Calculated properties

HSE06 gives an As atom (bonded to 1 Si at 2.52 Å, 1 Ga at 2.59 Å and 2 In at 2.63 to 2.67 Å; bonded to the added Si; 1.9 Å into the In0.5Ga0.5As from the interface) at a Ga dangling bond (backed by two As and one O) with Si in place of the Ga (charge +1; spin moment 1 μB; 0.5 Å into the In0.5Ga0.5As from the interface) in a stack of Al2O3/cation-terminated In0.5Ga0.5As(001) (remark: one small model of the interface; the alloy is an ordered stand-in; the defect has rebonded away from its first site) an intrinsic-atomic-orbital (IAO) charge of As (ground state) of -0.21 e.